- hexagonal SiC [No. 186], N interstitial at the Si core of the vacancy-type Frank partial, 4H polytype, b = 1/4[0001], line direction ⟨11-20⟩, fault plane (0001), lowest-energy core found, one defect every 12.3 Å along the line: DFT (r2SCAN) distance between nitrogen and its closest atom in the bulk, charge 0 1.38 Å, net charge on the nitrogen atom from Löwdin population analysis, for the bulk defect with total charge 0 -0.73 e, Hirshfeld moment on the N atom in the bulk crystal (q = 0) 0.10 μ_B, relaxation volume in the bulk, charge state 0 11.4 Å³